r²SCAN+rVV10 gives a lone Ga ad-atom on Mo(110) (remark: this method missed its lab check on barriers) a hopping diffusion barrier in the easiest direction of 0.472 eV.
rev-vdW-DF2 predicts that an adsorbed In monomer on clean TaN(100) (cubic, distorted) (remark: the same calculation in r2SCAN+rVV10 missed its lab check on barriers; a soft, vacancy-free slab, unlike the real crystal) has a hopping diffusion barrier in the easiest direction of 0.276 eV and a hopping diffusion barrier in the second easiest direction of 0.357 eV.
PBEsol gives a single cobalt adatom on Al(111) whose surface layer is a quarter Sn (remark: not checked against measurements; the adatom is metastable, as it's lower once it enters or rearranges the surface; it may sink or react before it hops; functionals disagree on its spin; the added element's arrangement is assumed) a hopping diffusion barrier in the easiest direction of 0.723 eV and a barrier for exchange with a surface atom of 0.309 eV.
r²SCAN+rVV10 gives a single Cr adatom on Pd(100) (remark: this method missed its lab check on barriers; the slab's magnetism may be an artefact) a hopping diffusion barrier in the easiest direction of 0.688 eV and a barrier for exchange with a surface atom of 0.663 eV.
r²SCAN+rVV10 predicts that a single Ti atom adsorbed on the Cu(110) surface at a biaxial tensile strain of 1.5% (remark: not checked against measurements; the adatom is metastable, as it's lower once it enters or rearranges the surface) has a hopping diffusion barrier in the easiest direction of 0.213 eV and a hopping diffusion barrier in the second easiest direction of 1.492 eV.
RPBE predicts that a lone Ag ad-atom on Hf(0001) (remark: the same calculation in r2SCAN+rVV10 missed its lab check on barriers; the slab's magnetism may be an artefact) has a hopping diffusion barrier in the easiest direction of 0.105 eV.
r²SCAN+rVV10 predicts that a lone Ag ad-atom on Zn(0001) (remark: this method missed its lab check on barriers) has a hopping diffusion barrier in the easiest direction of 0.048 eV.
rev-vdW-DF2 gives a single Pd adatom on bare ZrN(100) (remark: the same calculation in r2SCAN+rVV10 missed its lab check on barriers; the program warned about an electronic state) a hopping diffusion barrier in the easiest direction of 0.153 eV.
r²SCAN+rVV10 predicts that an individual F atom on an uncovered RuO2(110) substrate (remark: this method missed its lab check on barriers; the slab's magnetism may be an artefact) has a hopping diffusion barrier in the easiest direction of 1.203 eV and a hopping diffusion barrier in the second easiest direction of 2.965 eV.
r²SCAN+rVV10 predicts that an isolated Nb adatom on clean β-Mo2N(001) (remark: this method missed its lab check on barriers; the adatom is metastable, as it's lower once it enters or rearranges the surface; the slab's magnetism may be an artefact) has a hopping diffusion barrier in the easiest direction of 0.643 eV.
PBEsol gives a single Ru adatom on monolayer h-BN under 3% of biaxial tension (remark: the same calculation in r2SCAN+rVV10 missed its lab check on barriers) a hopping diffusion barrier in the easiest direction of 0.603 eV.
rev-vdW-DF2 predicts that a lone yttrium adatom on monolayer WS2 (remark: the same calculation in r2SCAN+rVV10 missed its lab check on barriers; assumes that the spin changes freely along the path) has a hopping diffusion barrier in the easiest direction of 0.497 eV.
RPBE predicts that an isolated In atom on pristine W2N(001) (tetragonal, prototype β-Mo2N) (remark: the same calculation in r2SCAN+rVV10 missed its lab check on barriers; the surface is metastable, as it has a lower form) has a hopping diffusion barrier in the easiest direction of 0.570 eV.
RPBE gives a single Co adatom on Ru(0001) with Zn in a quarter of its top layer (remark: not checked against measurements; the added element's arrangement is assumed) a hopping diffusion barrier in the easiest direction of 0.813 eV.
PBEsol gives a single Ir adatom on Pt(111) (remark: the same calculation in r2SCAN+rVV10 missed its lab check on barriers) a hopping diffusion barrier in the easiest direction of 0.361 eV and a barrier for exchange with a surface atom of 1.219 eV.
RPBE gives a lone Fe ad-atom on Ir(111) (remark: the same calculation in r2SCAN+rVV10 missed its lab check on barriers) a hopping diffusion barrier in the easiest direction of 0.236 eV.